calcium magnesium telluride (CaMgTe2) [R-3m, rhombohedral], -2.4% biaxial strain in the (0001) plane by DFT-PBEsol => mean atomic volume 27.5 A^3/atom
W5Ti3 [P-4m2] by EAM (force field) => mean atomic volume 16.9 A^3/atom
Ta4RuCo [I422] by DFT-PBEsol => elastic stiffness coefficient c33 363.8 GPa, elastic stiffness coefficient c44 59.55 GPa, VRH Poisson's ratio 0.372, polycrystalline longitudinal sound velocity 4.621 km s⁻¹, vt (polycrystal) 2.087 km s⁻¹, Debye temperature (elastic) 278.4 K
B3NP2 [Imm2, orthorhombic], +3.6% uniaxial strain along [001], other dimensions held by mBJ => computed Eg^dir 2.033 eV
gold aluminum sulfide (AuAlS2) [R-3m, rhombohedral] by PET-OMat-S+D3(BJ) (machine-learned potential) => modulus of rigidity (Hill average) 20.75 GPa, aggregate Young's modulus Y (VRH) 57.72 GPa, elastic stiffness coefficient c11 120.3 GPa, elastic stiffness coefficient c12 42.23 GPa, elastic stiffness coefficient c13 53.67 GPa, elastic stiffness coefficient c33 336.7 GPa
intermetallic SrAl4 [I4/mmm, tetragonal] by DFT-HSE06 => mean atomic volume 22.1 A^3/atom
intermetallic ScCu4Al [F-43m, cubic] by DFT-PBEsol => free-carrier plasma energy averaged over all directions 1.891 eV, directionally averaged resistivity–mean free path product 56.03 10⁻¹⁶ Ω m², VRH Poisson's ratio 0.293, polycrystalline longitudinal sound velocity 5.777 km s⁻¹, vt (polycrystal) 3.124 km s⁻¹, Debye temperature (elastic) 436.4 K
barium cadmium oxide (Ba2CdO3) [Immm, orthorhombic] by DFT-r2SCAN => computed band gap Eg 1.08 eV